First-principles data

Task: estimate the r2SCAN result for BaCrF6 (R-3m) (spins alternating (10-11) planes).
Answer: largest on-site spin moment 2.010 μB

Task: estimate the PBEsol result for MgV2O5 (Cmcm) (-1.2% uniaxial strain along [001]).
Answer: directional harmonic mean hole mass ⟨1/mh*⟩⁻¹ 3.781 m0, largest on-site spin moment 0.983 μB, total energy per atom referenced to zero strain 0.695 meV/atom and axial stress under uniaxial loading (tensile positive) -1.320 GPa